DFT results

Ir(CH3C(CH2)CH3)F5* → IrF5* + CH3C(CH2)CH3* on the Al/Ir-terminated IrAl(110) surface / r2SCAN+rVV10//rev-vdW-DF2 (remark: this method puts whole depositions too far uphill) / ΔE of reaction with adsorbates at infinite separation: -0.82 eV
reaction AlCpCl* → Al(Cp)* + Cl* on Al-terminated Al3Ta(110) / optB88-vdW//rev-vdW-DF2 (remark: this method puts whole depositions too far uphill) / ΔE of reaction with adsorbates at infinite separation: 0.36 eV
OH-terminated amorphous HfO2 (6.7 OH nm⁻²), reaction GaMe3 → GaMe2* + Me* (GaMe3 = trimethylgallium), 1.19 nm² supercell / HSE06-D3(BJ)//r2SCAN+rVV10 (remark: not checked against measurements; one patch of a glass that a learned potential made) / ΔE, separated reactants → adsorbed products: -0.90 eV
bare molybdenum(110), reaction MoO2(acac)2 → MoO(acac)2* + O* (MoO2(acac)2 = bis(acetylacetonato)dioxomolybdenum) at a full inhibitor layer of bis(dimethylamino)dimethylsilane (bound by SiMe2(NMe2)2 → SiC6H17N2* + ½ H2; 2.0 per nm²), 1.54 nm² supercell / optB88-vdW//r2SCAN+rVV10 (remark: not checked against measurements; the inhibitors move aside, over an unknown barrier) / ΔE, separated reactants → adsorbed products: -1.12 eV
a-Al2O3 with 7.2 F/nm², reaction MoF6 → MoF5* + F*, 1.11 nm² supercell / HSE06-D3(BJ)//r2SCAN+rVV10 (remark: not checked against measurements; one patch of a glass that a learned potential made; the slab has a lower form) / ΔE, separated reactants → adsorbed products: -2.06 eV
otherwise H-covered Si(001)-2×1, reaction Si2H5* + H* → SiH2* + SiH4(g) (elimination from an adsorbed fragment; the group's SiH3 leaves with the other site's H) at neighbouring atoms of two dimers in one row (Si-Si2H5 and Si-H), 2.36 nm² cell / HSE06-D3(BJ)//r2SCAN+rVV10 with a CCSD(T) cluster correction (remark: not checked against measurements) / reaction energy to the separated products: 1.30 eV / surface reaction energy excluding product desorption: 1.01 eV / ΔE_des of the gaseous product: 0.29 eV
bare Cu(111), reaction Mo(NMe2)4 → Mo(NMe2)3* + NMe2* (Mo(NMe2)4 = tetrakis(dimethylamido)molybdenum), 0.88 nm² cell / optB88-vdW//r2SCAN+rVV10 (remark: not checked against measurements) / ΔEr for forming the adsorbed products from the non-interacting reactants, with the surface annealed: -1.53 eV
breakdown of Co(CO)2 already adsorbed on Al/Co-terminated CoAl(110) into Co(CO)* and CO* / RPBE//rev-vdW-DF2 (remark: this method puts whole depositions too far uphill) / ΔE of reaction with adsorbates at infinite separation: -0.08 eV
the reaction WBr3* → WBr2* + Br* on Si-terminated tetragonal WSi2(112) / rev-vdW-DF2 (remark: this method puts whole depositions too far uphill) / ΔE of reaction with adsorbates at infinite separation: -0.24 eV
model native oxide of Cu: Cu2O(100), bridging OH coverage 5.6 per nm², reaction C6H6N* + H* → aniline at a full inhibitor layer of aniline (bound by aniline + OH* → C6H6N* + H2O; 4.2 per nm²), 1.43 nm² supercell / optB88-vdW//r2SCAN+rVV10 (remark: r2SCAN+rVV10 missed its lab check on layers' densities and losses) / reaction energy excluding product desorption: 1.32 eV / reaction energy to the separated products: 3.17 eV / gaseous product desorption energy: 1.85 eV
conversion of surface-bound cyclo[CH(SiH)CHCHCHCH] to surface-bound cyclo[CH(Si)CHCHCHCH] and one hydrogen adatom on the scandium/silicon-terminated (010) face of ScSi (cell edges c < a < b) / rev-vdW-DF2 (remark: not checked against measurements; the program warned about an electronic state) / ΔE of reaction with adsorbates at infinite separation: -0.13 eV
CH2C(CH2)N* → CH2CN* + CH2* on Si-terminated CoSi2(111) / r2SCAN+rVV10//rev-vdW-DF2 (remark: not checked against measurements) / ΔE of reaction with adsorbates at infinite separation: 0.73 eV